DFT results

At the GGA-PBEsol level, Ga3AsSb2 in Imm2 shows a softest optical mode frequency at q = 0 (negative if unstable) of 53.00 1/cm.

According to GGA-PBE, ScB2AlN4 in P-42m has a softest optical mode frequency at q = 0 (negative if unstable) of 250.4 1/cm, a mean clamped-ion dielectric constant of 6.343, a long-wavelength refractive index n∞ averaged over polarisation directions of 2.518 and a birefringence (ne − no) of 0.150.

At the PET-OMAD-S+D3(BJ) (machine-learned potential) level, SnPbO2 in P4/nmm (biaxial ε∥ = +0.8%, (001) plane) shows a softest optical mode frequency at q = 0 (negative if unstable) of 42.94 1/cm.

According to GGA-PBEsol, HgCd2S3 in I-4m2 (+2% biaxial strain parallel to (001), zero out-of-plane strain) has a softest optical mode frequency at q = 0 (negative if unstable) of 35.72 1/cm.

At the rev-vdW-DF2 level, NbScN2Br2 in P-6m2 shows a softest optical mode frequency at q = 0 (negative if unstable) of 52.21 1/cm.

At the PET-OMAD-S (machine-learned potential) level, TiSiC2 in R3m (+0.8% uniaxial strain along [0001]) shows a softest optical mode frequency at q = 0 (negative if unstable) of 159.4 1/cm.

According to GGA-PBEsol, CaF2-type cobalt disilicide (biaxial ε∥ = +1.6%, (001) plane) has a softest optical mode frequency at q = 0 (negative if unstable) of 319.4 1/cm.

According to Tersoff (force field), ordered Si0.5Ge0.5 in P6_3mc (biaxial ε∥ = -3%, (0001) plane) has a softest optical mode frequency at q = 0 (negative if unstable) of 77.42 1/cm.

According to EAM (force field), Co9WTaTi in P4mm has a softest optical mode frequency at q = 0 (negative if unstable) of 85.57 1/cm.

At the MACE-MPA-0 (machine-learned potential) level, WAl2B2 in Imm2 shows a softest optical mode frequency at q = 0 (negative if unstable) of 85.54 1/cm.

At the LDA level, ordered In0.5Ga0.5Sb in P3m1 (sheared by +4.5% between the [11-20] and [1-100] axes) shows a softest optical mode frequency at q = 0 (negative if unstable) of 29.76 1/cm.

At the PET-OMAD-S (machine-learned potential) level, delta′-niobium mononitride (-1% uniaxial strain parallel to [0001]) shows a softest optical mode frequency at q = 0 (negative if unstable) of 181.8 1/cm.